Within DD-RSH-CAM, Pt on Ba's site in tetragonal BaTiO3 (P4mm) (remark: the perfect host is probably unstable at 0 K; a further charge may be stable) is found to have a highest stable charge state of 6 e and a lowest thermodynamically stable charge state of 0.00 e.
A C atom (in C4H10Al; bonded to 2 H, C and Al; one of 2 alike) of reacted AlEt3 (split into C4H10Al (on Ge) and C2H5 (on Ge)) on unpassivated germanium (100) in the p(2×2) tilted-dimer structure (θ = 0.78 nm⁻²) was studied in PBEsol ΔSCF on r2SCAN+rVV10 geometries (remark: its lab check passed, but had no case like this; other products may be lower), where its BE(C 1s) relative to E_vac of the surface prior to adsorption (single-line experimental calibration) equals 288.42 eV.